When La2Sb2TeSe (space group P21/m) (at 3 GPa) is calculated with PBEsol, the cell volume per atom is 27.4 Å³ per atom. When ScInN2 (space group C2/m) (-2.25% biaxial (001) strain at constant perpendicular cell length) is calculated with PBEsol (remark: without LO-TO splitting), the maximum zone-center phonon frequency (no LO-TO splitting) is 620 cm⁻¹. When SnSiO4 (space group C2) (-1% [100] uniaxial strain) is calculated with PBE, the d_max from Si to its first coordination shell is 1.642 angstrom and the average strain perpendicular to the loading direction is 0.112 %. When Ta4WTiC6 (space group C2/m) is calculated with r2SCAN, the electronic DOS in a window of about ±0.4 eV centered on the Fermi energy is 0.310 states/eV per atom. When Ruddlesden-Popper Sr2ZrO4 (space group I4/mmm) (-4.5% biaxial strain in the (001) plane, other dimensions held) is calculated with r2SCAN, the average nearest-neighbor distance ⟨d_NN⟩ is 2.126 angstrom, the shortest bond length from Zr to its first coordination sphere is 1.969 angstrom and the d_max from Zr to its first coordination shell is 2.120 angstrom. When BVO4 (space group I-4) (at a pressure of 2 GPa) is calculated with PBE (remark: doubtful), the effective mass of electrons is 2.66 m_e. When GeSiN2O (space group P21) ((100) plane strained biaxially by +0.75%) is calculated with GW (G0W0 from PBEsol), the calculated energy gap is 5.63 eV. When TiWNi3Al3 (space group R3m) is calculated with PET-OMat-S (machine-learned potential), the cell volume per atom is 13.5 Å³ per atom. When NiCu2Zn (space group P4/mmm) (-1.5% uniaxial strain along [001]) is calculated with r2SCAN, the electronic DOS in a window of about ±0.2 eV centered on the Fermi energy is 0.267 states/eV per atom, the avg. Fermi velocity v_F is 6.749 10⁵ m/s, the E_strained − E_unstrained is 1.007 meV per atom and the longitudinal stress in uniaxial tension (+) or compression (−) is -1.785 GPa. When KSe3I (space group R3m) is calculated with PBEsol, the cell volume per atom is 36.5 Å³ per atom. We ran PBEsol on Sc2AsPO8 (space group I-4m2) ((001) plane strained biaxially by +0.75%) (remark: doubtful) and found that its effective mass of electrons is 0.90 m_e. We ran LDA on Pb2SnTiO6 (space group P21/c) ((001) plane strained biaxially by +1.5%) and found that its calculated energy gap is 1.48 eV.